At the rev-vdW-DF2 level, atomic nitrogen occupying a subsurface interstice of aluminum/iridium-terminated IrAl(110) (weakest-bound N at 5.9 atoms/nm² (3/cell), most stable site at 2.15–4.3 Å depth, others still adsorbed) (remark: the layer reconstructs the surface, and other reconstructions may be lower; a whole plane shifted sideways, so it may depend on the slab's size) shows a N local vibrational mode (LVM) frequency, lowest of three, host frozen of 331 cm⁻¹, a median of the three nitrogen vibration frequencies in the rigid-lattice approximation of 384 cm⁻¹ and a N local vibrational mode (LVM) frequency, highest of three, host frozen of 797 cm⁻¹.